## Sr3NiInO6 (C2/c)
r²SCAN+U results
Ni magnetic moment: 0.98 Bohr magnetons

## BaSrFe2O6 (P4/mmm)
r²SCAN+U results
Fe magnetic moment: 3.52 Bohr magnetons

## TlNiUS3 (Cmcm)
DFT (r2SCAN) results
Ni magnetic moment: -0.70 Bohr magnetons
U magnetic moment: 1.71 Bohr magnetons

## WNi4Ir (F-43m)
DFT (r2SCAN) results
Ni magnetic moment: 0.43 Bohr magnetons
Ir magnetic moment: 0.18 Bohr magnetons